Relaxed structures from a DFT study of CH3 adsorbed on Si-terminated tetragonal MoSi2(112) precovered with 6.5 CH3 per nm²

They can include metastable forms and reference structures, such as a clean host or a free molecule. Learned potentials proposed many of the starting structures, and made any amorphous part.

A slab (C9H27Mo24Si60), relaxed in rev-vdW-DF2 with the first 48 atoms held:
120
Lattice="12.8556 0 0 -3.222 9.6417 0 0 0 25" pbc="T T F"
Si 3.178 3.18 6
Si 9.606 3.18 6
Si -0.039 6.394 6
Si 6.389 6.394 6
Si 3.172 9.608 6
Si 9.6 9.608 6
Si 5.609 2.397 6.673
Si 12.036 2.397 6.673
Si 2.392 5.611 6.673
Si 8.82 5.611 6.673
Si -0.825 8.825 6.673
Si 5.603 8.825 6.673
Mo 1.581 1.583 7.321
Mo 8.009 1.583 7.321
Mo 4.793 4.797 7.321
Mo 11.22 4.797 7.321
Mo 1.576 8.011 7.321
Mo 8.004 8.011 7.321
Si 3.982 0.769 7.968
Si 10.41 0.769 7.968
Si 0.765 3.983 7.968
Si 7.193 3.983 7.968
Si 3.977 7.197 7.968
Si 10.404 7.197 7.968
Si 3.196 3.199 8.641
Si 9.624 3.199 8.641
Si -0.02 6.413 8.641
Si 6.407 6.413 8.641
Si 3.191 9.627 8.641
Si 9.619 9.627 8.641
Mo 5.597 2.385 9.289
Mo 12.024 2.385 9.289
Mo 2.38 5.599 9.289
Mo 8.808 5.599 9.289
Mo -0.836 8.813 9.289
Mo 5.591 8.813 9.289
Si 1.57 1.571 9.937
Si 7.997 1.571 9.937
Si 4.781 4.785 9.937
Si 11.209 4.785 9.937
Si 1.564 7.999 9.937
Si 7.992 7.999 9.937
Si 4 0.787 10.609
Si 10.428 0.787 10.609
Si 0.784 4.001 10.609
Si 7.212 4.001 10.609
Si 3.995 7.215 10.609
Si 10.423 7.215 10.609
Mo 3.186 3.189 11.216
Mo 9.624 3.2 11.237
Mo -0.02 6.413 11.237
Mo 6.397 6.403 11.216
Mo 3.191 9.627 11.237
Mo 9.609 9.617 11.216
Si 5.585 2.42 11.897
Si 12.059 2.375 11.895
Si 2.414 5.589 11.895
Si 8.796 5.634 11.897
Si -0.848 8.848 11.897
Si 5.626 8.803 11.895
Si 1.619 1.623 12.72
Si 4.831 4.838 12.72
Si 8.042 8.052 12.72
Si 7.996 1.573 12.756
Si 11.207 4.787 12.756
Si 1.563 8.001 12.756
Mo 4.014 0.811 13.122
Mo 10.45 0.803 13.123
Mo 0.806 4.017 13.123
Mo 7.225 4.025 13.122
Mo -2.419 7.239 13.122
Mo 4.017 7.231 13.123
Si 9.572 3.152 13.8
Si -0.072 6.365 13.799
Si 3.139 9.579 13.8
Si 2.987 3.001 14.4
Si 6.199 6.215 14.4
Si 9.411 9.43 14.399
Si -0.721 2.365 14.482
Si 5.549 2.523 14.479
Si 2.49 5.579 14.482
Si 8.76 5.738 14.479
Si 5.701 8.793 14.482
Si -0.881 8.948 14.479
H 1.73 1.752 16.136
H 4.942 4.967 16.137
H 8.154 8.183 16.136
C 2.513 2.522 16.2
C 5.723 5.738 16.2
C 8.938 8.952 16.199
C 5.905 2.26 16.35
C 9.116 5.476 16.35
C 11.88 2.711 16.355
C 2.237 5.923 16.356
C -0.526 8.687 16.35
C 5.449 9.139 16.355
H 8.641 0.59 16.487
H 6.998 2.235 16.476
H -1.011 3.804 16.486
H 10.21 5.452 16.476
H 2.206 7.016 16.488
H 0.567 8.662 16.477
H 5.485 1.308 16.706
H 10.934 2.281 16.716
H 8.698 4.523 16.705
H 1.289 5.497 16.716
H -0.946 7.734 16.707
H 4.5 8.714 16.716
H 11.756 0.161 16.763
H 3.359 2.1 16.757
H 2.107 3.372 16.764
H 6.57 5.318 16.759
H 5.316 6.588 16.762
H 9.784 8.529 16.756
H -0.15 2.327 16.97
H 5.514 3.078 16.971
H 3.06 5.534 16.97
H 8.725 6.293 16.971
H 6.272 8.751 16.97
H -0.917 9.505 16.971

A slab (C9H27Mo24Si60), relaxed in rev-vdW-DF2 with the first 48 atoms held:
120
Lattice="12.8556 0 0 -3.222 9.6417 0 0 0 25" pbc="T T F"
Si 3.178 3.18 6
Si 9.606 3.18 6
Si -0.039 6.394 6
Si 6.389 6.394 6
Si 3.172 9.608 6
Si 9.6 9.608 6
Si 5.609 2.397 6.673
Si 12.036 2.397 6.673
Si 2.392 5.611 6.673
Si 8.82 5.611 6.673
Si -0.825 8.825 6.673
Si 5.603 8.825 6.673
Mo 1.581 1.583 7.321
Mo 8.009 1.583 7.321
Mo 4.793 4.797 7.321
Mo 11.22 4.797 7.321
Mo 1.576 8.011 7.321
Mo 8.004 8.011 7.321
Si 3.982 0.769 7.968
Si 10.41 0.769 7.968
Si 0.765 3.983 7.968
Si 7.193 3.983 7.968
Si 3.977 7.197 7.968
Si 10.404 7.197 7.968
Si 3.196 3.199 8.641
Si 9.624 3.199 8.641
Si -0.02 6.413 8.641
Si 6.407 6.413 8.641
Si 3.191 9.627 8.641
Si 9.619 9.627 8.641
Mo 5.597 2.385 9.289
Mo 12.024 2.385 9.289
Mo 2.38 5.599 9.289
Mo 8.808 5.599 9.289
Mo -0.836 8.813 9.289
Mo 5.591 8.813 9.289
Si 1.57 1.571 9.937
Si 7.997 1.571 9.937
Si 4.781 4.785 9.937
Si 11.209 4.785 9.937
Si 1.564 7.999 9.937
Si 7.992 7.999 9.937
Si 4 0.787 10.609
Si 10.428 0.787 10.609
Si 0.784 4.001 10.609
Si 7.212 4.001 10.609
Si 3.995 7.215 10.609
Si 10.423 7.215 10.609
Mo -0.03 6.42 11.244
Mo 6.395 6.408 11.206
Mo 9.619 9.623 11.213
Mo 3.216 3.196 11.304
Mo 9.617 3.19 11.263
Mo 3.197 9.625 11.271
Si 12.065 2.347 11.906
Si 2.402 5.619 11.883
Si 8.787 5.632 11.9
Si 5.604 8.785 11.946
Si -0.871 8.851 11.902
Si 5.605 2.397 12.011
Si 8.031 8.025 12.481
Si 8.104 1.531 12.563
Si 1.57 1.599 12.633
Si 11.179 4.808 12.703
Si 4.872 4.87 12.712
Si 1.544 7.995 12.708
Mo 0.754 4.024 13.099
Mo 7.281 4.019 13.139
Mo 10.404 7.244 13.145
Mo 3.967 0.738 13.163
Mo 10.501 0.755 13.158
Mo 3.968 7.239 13.158
Si 9.59 3.166 13.83
Si 3.003 3.28 13.809
Si -0.078 6.332 13.81
Si 3.149 9.573 13.86
Si 9.089 9.046 14.446
Si 11.904 2.661 14.502
Si 8.845 5.689 14.527
Si 2.264 5.793 14.528
Si 6.186 6.047 14.497
Si 5.915 8.506 14.524
Si -0.62 8.623 14.485
Si 6.974 2.139 14.702
H 4.129 1.207 15.145
C 3.749 2.287 15.248
H 4.604 2.83 15.672
H 2.952 2.21 16.005
H 5.172 4.596 16.276
C 5.643 5.588 16.283
C -0.896 2.795 16.407
C 9.119 5.463 16.411
C 2.137 5.722 16.438
C -0.4 8.64 16.387
C 5.719 8.817 16.412
C 9.175 9.128 16.351
H 0.304 0.238 16.607
H 9.186 0.218 16.649
C 7.17 2.067 16.601
H 10.201 5.529 16.608
H 0.674 8.5 16.593
H -1.044 3.859 16.658
H 1.125 5.417 16.745
H 4.918 6.302 16.692
H 4.688 8.61 16.736
H 0.097 2.506 16.786
H 8.745 4.495 16.773
H 2.856 4.996 16.848
H 9.494 8.174 16.791
H 8.23 9.455 16.801
H -0.704 9.598 16.834
H 8.232 2.131 16.88
H 11.19 2.198 16.916
H 2.367 6.705 16.878
H -0.964 7.832 16.876
H 6.747 1.153 17.04
H 6.663 2.945 17.032
H 6.506 5.543 16.964
H 8.627 6.263 16.985
H 6.397 8.168 16.985

A slab (C9H27Mo24Si60), relaxed in rev-vdW-DF2 with the first 48 atoms held:
120
Lattice="12.8556 0 0 -3.222 9.6417 0 0 0 25" pbc="T T F"
Si 3.178 3.18 6
Si 9.606 3.18 6
Si -0.039 6.394 6
Si 6.389 6.394 6
Si 3.172 9.608 6
Si 9.6 9.608 6
Si 5.609 2.397 6.673
Si 12.036 2.397 6.673
Si 2.392 5.611 6.673
Si 8.82 5.611 6.673
Si -0.825 8.825 6.673
Si 5.603 8.825 6.673
Mo 1.581 1.583 7.321
Mo 8.009 1.583 7.321
Mo 4.793 4.797 7.321
Mo 11.22 4.797 7.321
Mo 1.576 8.011 7.321
Mo 8.004 8.011 7.321
Si 3.982 0.769 7.968
Si 10.41 0.769 7.968
Si 0.765 3.983 7.968
Si 7.193 3.983 7.968
Si 3.977 7.197 7.968
Si 10.404 7.197 7.968
Si 3.196 3.199 8.641
Si 9.624 3.199 8.641
Si -0.02 6.413 8.641
Si 6.407 6.413 8.641
Si 3.191 9.627 8.641
Si 9.619 9.627 8.641
Mo 5.597 2.385 9.289
Mo 12.024 2.385 9.289
Mo 2.38 5.599 9.289
Mo 8.808 5.599 9.289
Mo -0.836 8.813 9.289
Mo 5.591 8.813 9.289
Si 1.57 1.571 9.937
Si 7.997 1.571 9.937
Si 4.781 4.785 9.937
Si 11.209 4.785 9.937
Si 1.564 7.999 9.937
Si 7.992 7.999 9.937
Si 4 0.787 10.609
Si 10.428 0.787 10.609
Si 0.784 4.001 10.609
Si 7.212 4.001 10.609
Si 3.995 7.215 10.609
Si 10.423 7.215 10.609
Mo -0.028 6.416 11.248
Mo 6.399 6.414 11.209
Mo 3.203 9.628 11.247
Mo 9.601 9.626 11.209
Mo 3.197 3.187 11.256
Mo 9.639 3.183 11.283
Si 5.618 2.407 11.885
Si 12.018 2.392 11.949
Si 2.412 5.603 11.877
Si 8.787 5.641 11.904
Si -0.862 8.84 11.892
Si 5.618 8.796 11.925
Si 1.659 1.551 12.637
Si 8.048 8.068 12.6
Si 8.002 1.56 12.715
Si 4.84 4.849 12.725
Si 1.566 7.996 12.739
Si 11.235 4.803 12.758
Mo 4.027 0.776 13.116
Mo 0.828 4.018 13.098
Mo 7.208 4.021 13.108
Mo 3.995 7.216 13.134
Mo 10.419 7.247 13.137
Mo 10.464 0.749 13.243
Si 3.237 3.176 13.817
Si 9.479 3.314 13.808
Si -0.046 6.364 13.812
Si 3.17 9.555 13.814
Si 0.011 1.909 14.394
Si 5.757 2.306 14.504
Si 2.366 5.713 14.503
Si 8.737 5.752 14.514
Si 6.209 6.111 14.481
Si 5.789 8.57 14.487
Si -0.699 8.784 14.492
Si 9.349 9.172 14.481
H 10.271 1.154 15.244
C 9.955 2.253 15.313
H 9.015 2.194 15.886
H 10.72 2.744 15.926
C 0.291 2.424 16.231
H 4.784 5.03 16.244
C 5.744 5.561 16.261
H 8.18 8.028 16.335
C 5.366 8.921 16.334
C 8.891 8.865 16.318
H 8.215 0.309 16.436
C 5.712 2.145 16.417
H 1.384 2.362 16.378
H -0.001 3.473 16.388
C 9.132 5.411 16.372
C 2.236 5.704 16.42
C -0.479 8.768 16.392
H 10.229 5.335 16.466
H 4.555 8.247 16.642
H 0.601 8.671 16.59
H 5.418 1.125 16.703
H 8.683 4.47 16.722
H 6.504 4.877 16.657
H 1.181 5.793 16.72
H 2.404 0.076 16.835
H 11.617 0.086 16.783
H 4.986 2.85 16.847
H 2.629 4.768 16.846
H 6.696 2.368 16.858
H 2.798 6.545 16.851
H -1.004 7.932 16.877
H 9.76 8.589 16.929
H -0.196 1.789 16.983
H 8.796 6.219 17.036
H 5.654 6.41 16.953
H 6.219 8.795 17.016

A slab (C9H27Mo24Si60), relaxed in rev-vdW-DF2 with the first 48 atoms held:
120
Lattice="12.8556 0 0 -3.222 9.6417 0 0 0 25" pbc="T T F"
Si 3.178 3.18 6
Si 9.606 3.18 6
Si -0.039 6.394 6
Si 6.389 6.394 6
Si 3.172 9.608 6
Si 9.6 9.608 6
Si 5.609 2.397 6.673
Si 12.036 2.397 6.673
Si 2.392 5.611 6.673
Si 8.82 5.611 6.673
Si -0.825 8.825 6.673
Si 5.603 8.825 6.673
Mo 1.581 1.583 7.321
Mo 8.009 1.583 7.321
Mo 4.793 4.797 7.321
Mo 11.22 4.797 7.321
Mo 1.576 8.011 7.321
Mo 8.004 8.011 7.321
Si 3.982 0.769 7.968
Si 10.41 0.769 7.968
Si 0.765 3.983 7.968
Si 7.193 3.983 7.968
Si 3.977 7.197 7.968
Si 10.404 7.197 7.968
Si 3.196 3.199 8.641
Si 9.624 3.199 8.641
Si -0.02 6.413 8.641
Si 6.407 6.413 8.641
Si 3.191 9.627 8.641
Si 9.619 9.627 8.641
Mo 5.597 2.385 9.289
Mo 12.024 2.385 9.289
Mo 2.38 5.599 9.289
Mo 8.808 5.599 9.289
Mo -0.836 8.813 9.289
Mo 5.591 8.813 9.289
Si 1.57 1.571 9.937
Si 7.997 1.571 9.937
Si 4.781 4.785 9.937
Si 11.209 4.785 9.937
Si 1.564 7.999 9.937
Si 7.992 7.999 9.937
Si 4 0.787 10.609
Si 10.428 0.787 10.609
Si 0.784 4.001 10.609
Si 7.212 4.001 10.609
Si 3.995 7.215 10.609
Si 10.423 7.215 10.609
Mo -0.027 6.417 11.248
Mo 6.398 6.414 11.209
Mo 3.203 9.628 11.248
Mo 9.6 9.626 11.209
Mo 3.196 3.187 11.256
Mo 9.639 3.183 11.283
Si 5.617 2.407 11.884
Si 12.017 2.392 11.949
Si 2.413 5.603 11.877
Si 8.788 5.641 11.903
Si -0.862 8.84 11.891
Si 5.618 8.796 11.925
Si 1.657 1.55 12.638
Si 8.047 8.067 12.604
Si 8.001 1.561 12.713
Si 4.841 4.851 12.734
Si 1.566 7.997 12.738
Si 11.234 4.802 12.759
Mo 4.025 0.776 13.115
Mo 0.828 4.019 13.097
Mo 7.207 4.022 13.108
Mo 3.995 7.216 13.136
Mo 10.421 7.247 13.135
Mo 10.464 0.751 13.243
Si 3.232 3.176 13.816
Si 9.478 3.311 13.809
Si -0.047 6.366 13.811
Si 3.167 9.56 13.817
Si 0.005 1.909 14.392
Si 5.735 2.322 14.502
Si 2.358 5.719 14.502
Si 8.747 5.75 14.511
Si 6.222 6.121 14.479
Si 5.785 8.577 14.484
Si -0.703 8.788 14.491
Si 9.351 9.17 14.479
H 10.268 1.148 15.242
C 9.947 2.246 15.314
H 9.005 2.182 15.882
H 10.709 2.736 15.932
C 0.283 2.425 16.229
C 5.83 5.63 16.296
H 8.174 8.029 16.329
C 5.362 8.918 16.332
C 8.891 8.862 16.315
H 8.137 0.278 16.422
C 5.655 2.172 16.414
H 1.377 2.377 16.374
H -0.022 3.47 16.388
H 4.767 5.396 16.431
C 9.139 5.406 16.368
C 2.219 5.695 16.419
C -0.482 8.766 16.391
H 10.232 5.294 16.457
H 6.419 4.75 16.579
H 0.598 8.667 16.587
H 5.271 1.181 16.698
H 8.658 4.484 16.726
H 1.161 5.655 16.716
H 4.608 8.189 16.66
H 2.403 0.073 16.838
H 11.623 0.084 16.784
H 4.984 2.938 16.83
H 2.721 4.814 16.846
H 6.649 2.31 16.87
H 2.673 6.6 16.85
H -1.008 7.929 16.873
H 9.759 8.577 16.925
H -0.195 1.784 16.982
H 8.834 6.229 17.028
H 6.089 6.444 16.99
H 6.23 8.866 17.006

A slab (C9H27Mo24Si60), relaxed in rev-vdW-DF2 with the first 48 atoms held:
120
Lattice="12.8556 0 0 -3.222 9.6417 0 0 0 25" pbc="T T F"
Si 3.178 3.18 6
Si 9.606 3.18 6
Si -0.039 6.394 6
Si 6.389 6.394 6
Si 3.172 9.608 6
Si 9.6 9.608 6
Si 5.609 2.397 6.673
Si 12.036 2.397 6.673
Si 2.392 5.611 6.673
Si 8.82 5.611 6.673
Si -0.825 8.825 6.673
Si 5.603 8.825 6.673
Mo 1.581 1.583 7.321
Mo 8.009 1.583 7.321
Mo 4.793 4.797 7.321
Mo 11.22 4.797 7.321
Mo 1.576 8.011 7.321
Mo 8.004 8.011 7.321
Si 3.982 0.769 7.968
Si 10.41 0.769 7.968
Si 0.765 3.983 7.968
Si 7.193 3.983 7.968
Si 3.977 7.197 7.968
Si 10.404 7.197 7.968
Si 3.196 3.199 8.641
Si 9.624 3.199 8.641
Si -0.02 6.413 8.641
Si 6.407 6.413 8.641
Si 3.191 9.627 8.641
Si 9.619 9.627 8.641
Mo 5.597 2.385 9.289
Mo 12.024 2.385 9.289
Mo 2.38 5.599 9.289
Mo 8.808 5.599 9.289
Mo -0.836 8.813 9.289
Mo 5.591 8.813 9.289
Si 1.57 1.571 9.937
Si 7.997 1.571 9.937
Si 4.781 4.785 9.937
Si 11.209 4.785 9.937
Si 1.564 7.999 9.937
Si 7.992 7.999 9.937
Si 4 0.787 10.609
Si 10.428 0.787 10.609
Si 0.784 4.001 10.609
Si 7.212 4.001 10.609
Si 3.995 7.215 10.609
Si 10.423 7.215 10.609
Mo -0.024 6.419 11.231
Mo 6.396 6.409 11.202
Mo 9.612 9.619 11.23
Mo 3.234 3.216 11.28
Mo 9.617 3.192 11.252
Mo 3.196 9.627 11.264
Si -0.784 2.368 11.872
Si 2.402 5.62 11.874
Si 8.782 5.66 11.888
Si 5.619 8.785 11.923
Si -0.844 8.864 11.869
Si 5.607 2.399 11.998
Si 8.096 1.535 12.548
Si 11.188 4.796 12.728
Si 4.871 4.871 12.672
Si 1.546 7.998 12.725
Si 8.049 8.039 12.714
Si 1.398 1.43 13.018
Mo 3.972 0.746 13.147
Mo 10.474 0.788 13.133
Mo 0.758 4.022 13.095
Mo 7.288 4.027 13.128
Mo 3.977 7.241 13.149
Mo 10.437 7.232 13.121
Si 2.999 3.219 13.753
Si 9.609 3.159 13.816
Si -0.076 6.356 13.787
Si 3.148 9.581 13.852
Si 9.492 9.465 14.292
Si 11.993 2.542 14.47
Si 8.882 5.675 14.486
Si 2.252 5.803 14.503
Si 6.157 6.009 14.457
Si 5.945 8.497 14.461
Si -0.712 8.715 14.46
Si 7.021 2.144 14.698
H 4.176 1.236 15.147
C 3.786 2.311 15.229
H 4.64 2.884 15.614
H 2.999 2.25 15.999
C 9.304 9.275 16.202
H 5.257 4.588 16.315
C 5.668 5.607 16.271
C -0.817 2.787 16.366
C 9.129 5.508 16.38
C 2.153 5.716 16.414
C -0.406 8.682 16.35
C 5.829 8.8 16.357
H -1.03 3.853 16.548
H 9.511 8.24 16.499
H 0.665 8.462 16.495
H 8.295 9.55 16.527
H 9.281 0.206 16.587
C 7.251 2.051 16.591
H 10.211 5.527 16.585
H 0.38 0.282 16.736
H 1.146 5.408 16.734
H 4.909 6.297 16.658
H 4.82 8.565 16.726
H 2.603 0.01 16.824
H 0.189 2.577 16.759
H 8.701 4.578 16.782
H 2.879 4.986 16.803
H 8.315 2.146 16.854
H 11.304 2.178 16.912
H 6.539 5.641 16.941
H 8.677 6.359 16.913
H 2.391 6.695 16.86
H -1 7.907 16.855
H 6.55 8.167 16.896
H 6.862 1.12 17.024
H 6.724 2.907 17.041

A slab (C8H24Mo24Si60), relaxed in rev-vdW-DF2 with the first 48 atoms held:
116
Lattice="12.8556 0 0 -3.222 9.6417 0 0 0 25" pbc="T T F"
Si 3.178 3.18 6
Si 9.606 3.18 6
Si -0.039 6.394 6
Si 6.389 6.394 6
Si 3.172 9.608 6
Si 9.6 9.608 6
Si 5.609 2.397 6.673
Si 12.036 2.397 6.673
Si 2.392 5.611 6.673
Si 8.82 5.611 6.673
Si -0.825 8.825 6.673
Si 5.603 8.825 6.673
Mo 1.581 1.583 7.321
Mo 8.009 1.583 7.321
Mo 4.793 4.797 7.321
Mo 11.22 4.797 7.321
Mo 1.576 8.011 7.321
Mo 8.004 8.011 7.321
Si 3.982 0.769 7.968
Si 10.41 0.769 7.968
Si 0.765 3.983 7.968
Si 7.193 3.983 7.968
Si 3.977 7.197 7.968
Si 10.404 7.197 7.968
Si 3.196 3.199 8.641
Si 9.624 3.199 8.641
Si -0.02 6.413 8.641
Si 6.407 6.413 8.641
Si 3.191 9.627 8.641
Si 9.619 9.627 8.641
Mo 5.597 2.385 9.289
Mo 12.024 2.385 9.289
Mo 2.38 5.599 9.289
Mo 8.808 5.599 9.289
Mo -0.836 8.813 9.289
Mo 5.591 8.813 9.289
Si 1.57 1.571 9.937
Si 7.997 1.571 9.937
Si 4.781 4.785 9.937
Si 11.209 4.785 9.937
Si 1.564 7.999 9.937
Si 7.992 7.999 9.937
Si 4 0.787 10.609
Si 10.428 0.787 10.609
Si 0.784 4.001 10.609
Si 7.212 4.001 10.609
Si 3.995 7.215 10.609
Si 10.423 7.215 10.609
Mo -0.027 6.411 11.25
Mo 6.394 6.417 11.213
Mo 3.204 9.62 11.25
Mo 9.6 9.626 11.212
Mo 3.193 3.187 11.256
Mo 9.641 3.183 11.283
Si 2.41 5.604 11.847
Si 5.619 2.408 11.883
Si 12.016 2.391 11.942
Si 8.79 5.639 11.901
Si -0.866 8.837 11.891
Si 5.614 8.798 11.918
Si 1.658 1.55 12.645
Si 8.047 8.063 12.601
Si 8.007 1.565 12.71
Si 4.849 4.842 12.717
Si 1.558 8.006 12.721
Si 11.232 4.796 12.772
Mo 4.025 0.775 13.114
Mo 0.836 4.021 13.123
Mo 7.212 4.02 13.105
Mo 10.416 7.242 13.138
Mo 10.464 0.748 13.243
Mo 4 7.224 13.167
Si 3.279 3.144 13.819
Si 9.484 3.316 13.816
Si -0.062 6.381 13.826
Si 3.169 9.57 13.811
Si 2.407 5.646 14.301
Si -0.019 1.906 14.379
Si 5.778 2.305 14.503
Si 8.747 5.736 14.517
Si 6.227 6.109 14.476
Si 5.817 8.566 14.488
Si -0.702 8.78 14.485
Si 9.353 9.166 14.48
H 10.253 1.143 15.249
C 9.933 2.24 15.321
H 8.985 2.175 15.877
H 10.689 2.727 15.948
C 0.268 2.443 16.21
H 4.676 5.382 16.345
C 5.749 5.614 16.274
H 8.187 8.031 16.342
C 5.368 8.906 16.329
C 8.9 8.867 16.319
H 8.156 0.271 16.415
C 5.676 2.151 16.413
H 1.362 2.394 16.351
H -0.035 3.49 16.358
C 9.104 5.398 16.383
C -0.467 8.779 16.382
H 10.194 5.28 16.497
H 6.324 4.734 16.582
H 4.599 8.187 16.641
H 0.614 8.68 16.572
H 5.326 1.147 16.691
H 8.61 4.478 16.729
H 2.42 0.09 16.822
H 11.63 0.09 16.785
H 4.974 2.892 16.822
H 6.66 2.324 16.879
H -0.989 7.945 16.873
H 9.772 8.59 16.928
H -0.21 1.808 16.968
H 8.787 6.222 17.035
H 5.971 6.424 16.984
H 6.226 8.841 17.014
